Calculated properties

- antifluorite Li2Te (Fm-3m): r²SCAN ΔE_hull 0.0 meV atom⁻¹, cohesive energy (E_coh) 3.00 eV/atom, ρ 3.40 g cm⁻³, formation energy with SOC -1.188 eV/atom [lab value: cohesive energy = 2.97 eV per atom (heats of formation), density = 3.39 g/cm³ (fluorite, X-ray), formation enthalpy = -85 kcal/mol, or -1.23 eV/atom (298 K)]